First-principles data

1. a-InGaZnO4, Ga atom (bonded to 5 O; 1.98 Å from the defect) at an O vacancy (charge +2; the missing O was bonded to 1 In, 1 Ga and 2 Zn; nearest metals Ga at 2.0 Å, Zn at 2.1 Å, Zn at 2.2 Å, In at 2.4 Å and Ga at 3.5 Å): LAK on r2SCAN geometries (remark: such values missed their lab check; a learned potential made the glass) ⁷¹Ga quadrupole coupling constant (C_Q) -11.4 MHz